Computed values

We ran rVV10 on C24H15F6O8PSe8 (space group P-1, no. 2) and found that its bulk modulus K is 19 GPa.

When Al5CdSr4 (space group Amm2, no. 38) is calculated with SevenNet-0 (machine-learned potential) (remark: doubtful: it relaxed to a cell whose proportions differ from the given one's by over 8%), the bulk modulus K is 32 GPa.

When Ge4HfPt4Zr2 (space group Immm, no. 71) (in the unit cell of HfZr2Ni4Ge4) is calculated with r²SCAN, the bulk modulus K is 336 GPa.

When C5H4Cl2OS2 (space group C2/c, no. 15) (in the unit cell of C5H4Br2OS2) is calculated with rVV10, the bulk modulus K is 10 GPa.

We ran PET-MAD-S 1.6 (machine-learned potential) on BiZr5 (space group Cmmm, no. 65) and found that its bulk modulus K is 89 GPa.

We ran PET-OMat-S+D3(BJ) (machine-learned potential) on Cl6Li2Te (space group P-31c, no. 163) and found that its bulk modulus K is 22 GPa.

We ran PET-OMat-S (machine-learned potential) on Ir7Pd2 (space group P-62m, no. 189) (in the unit cell of Ni7Pd2) and found that its bulk modulus K is 757 GPa.

We ran r²SCAN on Co4W (space group I4/m, no. 87) and found that its bulk modulus K is 243 GPa.

When AlHf2 (space group I4/mmm, no. 139) is calculated with PET-OMat-S (machine-learned potential), the bulk modulus K is 108 GPa.

When Mg2GdPd (space group I4/mmm) is calculated with r²SCAN, the bulk modulus K is 62 GPa.

When Ge2LaPdPt (space group F222, no. 22) (F222 atomic arrangement) is calculated with MACE-MPA-0 (machine-learned potential), the bulk modulus K is 96 GPa.

When CrIr6Zr (space group P4/mmm, no. 123) is calculated with GGA-PBEsol, the bulk modulus K is 319 GPa.

We ran HSE on AsNO (space group Cc, no. 9) (in the unit cell of PNO) and found that its bulk modulus K is 73 GPa.

We ran r²SCAN on Hf2Co2Ag (space group P4/mbm) and found that its bulk modulus K is 156 GPa.

When S2SeTeZn4 (space group Aem2, no. 39) is calculated with Stillinger-Weber (force field), the bulk modulus K is 86 GPa.

When Bi2Ca4O2Pb (space group Pmm2, no. 25) is calculated with SevenNet-0+D3(BJ) (machine-learned potential), the bulk modulus K is 52 GPa.